Computed values

r²SCAN+rVV10 predicts that the 121Sb nuclear gamma resonance (NGR) spectrum of Sn3Sb2As (I4/mmm) has an antimony isomer shift referenced to InSb of -1.29 mm/s, an eQV_zz(Sb) of 0.30 mm/s, a Sb-site Vzz of -0.69 ×10²¹ V/m² and an EFG asymmetry (Sb) of 0.00.
r²SCAN gives the 121Sb nuclear gamma resonance (NGR) spectrum of AmSbO4 (P2_1/c) an antimony isomer shift referenced to InSb of 7.82 mm/s, an eQV_zz(Sb) of -2.51 mm/s, a Sb-site Vzz of 5.72 ×10²¹ V/m² and an EFG asymmetry (Sb) of 0.17.
r²SCAN gives the 121Sb nuclear gamma resonance (NGR) spectrum of CsSbBrF3 (P-1) an antimony isomer shift referenced to InSb of -5.58 mm/s, an eQV_zz(Sb) of 13.84 mm/s, a Sb-site Vzz of -31.6 ×10²¹ V/m² and an EFG asymmetry (Sb) of 0.19.
r²SCAN+rVV10 gives the 121Sb nuclear gamma resonance (NGR) spectrum of Cs3YSb2 (Ibam) an antimony isomer shift referenced to InSb of 1.08 mm/s, an eQV_zz(Sb) of -2.99 mm/s, a Sb-site Vzz of 6.81 ×10²¹ V/m² and an EFG asymmetry (Sb) of 0.24.